PBE0 run on wurtzite ZnO in P63mc, no. 186, Ag_{Zn}–N_{O} (remark: at or just beyond a band edge in HSE06) finished: ε(-/2-) − Ev = 3.11 eV, Ec − ε(-/2-) = 0.10 eV